BaP8 (#2), gap: HSE06, wavelength: 589, thickness: 500
functional: r2SCAN with independent particles and HSE06's gap, where absorption reaches 1 per μm
remark: by direct transitions alone, 0.54 eV above the indirect gap
photon energy at which the absorption coefficient reaches 1 μm⁻¹: 1.16 eV

NaAg2HS2 (#156)
functional: r2SCAN with independent particles and r2SCAN's gap, where absorption reaches 1 per μm
photon energy at which the absorption coefficient reaches 1 μm⁻¹: 0.73 eV

HgCdS2 (Ibam), gap: HSE06, wavelength: 589, thickness: 500
functional: r2SCAN+rVV10 with independent particles and HSE06's gap, where absorption reaches 1 per μm
remark: by direct transitions alone, 0.29 eV above the indirect gap
photon energy at which the absorption coefficient reaches 1 μm⁻¹: 3.14 eV

ZnAl2S4 (#166), gap: HSE06, wavelength: 589, thickness: 500
functional: r2SCAN with independent particles and HSE06's gap, where absorption reaches 1 per μm
remark: by direct transitions alone, 1.19 eV above the indirect gap
photon energy at which the absorption coefficient reaches 1 μm⁻¹: 3.66 eV

B4P4N4Se3 (#12)
functional: r2SCAN with independent particles and HSE06's gap, where absorption reaches 1 per μm
remark: by direct transitions alone, 0.28 eV above the indirect gap
photon energy at which the absorption coefficient reaches 1 μm⁻¹: 3.07 eV

AcTeBr (#14)
functional: r2SCAN with independent particles and HSE06's gap, where absorption reaches 1 per μm
remark: by direct transitions alone, 0.05 eV above the indirect gap
photon energy at which the absorption coefficient reaches 1 μm⁻¹: 2.94 eV

KSbO2 (#15), gap: HSE06, wavelength: 589, thickness: 500
functional: r2SCAN with independent particles and HSE06's gap, where absorption reaches 1 per μm
photon energy at which the absorption coefficient reaches 1 μm⁻¹: 3.39 eV

Ba2Zn2As2O (#12)
functional: r2SCAN with independent particles and r2SCAN's gap, where absorption reaches 1 per μm
remark: by direct transitions alone, 0.51 eV above the indirect gap
photon energy at which the absorption coefficient reaches 1 μm⁻¹: 1.61 eV

CaBe2N2 (I4/mcm)
functional: r2SCAN with independent particles and HSE06's gap, where absorption reaches 1 per μm
remark: by direct transitions alone, 0.82 eV above the indirect gap
photon energy at which the absorption coefficient reaches 1 μm⁻¹: 4.50 eV

ZrOSe (#198)
functional: r2SCAN with independent particles and HSE06's gap, where absorption reaches 1 per μm
remark: by direct transitions alone, 0.67 eV above the indirect gap
photon energy at which the absorption coefficient reaches 1 μm⁻¹: 3.62 eV

kesterite Cu2ZnGeSe4, gap: HSE06, wavelength: 954, thickness: 500
functional: r2SCAN with independent particles and HSE06's gap, where absorption reaches 1 per μm
photon energy at which the absorption coefficient reaches 1 μm⁻¹: 1.12 eV

KCuZrS3 (#63)
functional: r2SCAN+rVV10 with independent particles and HSE06's gap, where absorption reaches 1 per μm
remark: by direct transitions alone, 0.07 eV above the indirect gap
photon energy at which the absorption coefficient reaches 1 μm⁻¹: 1.53 eV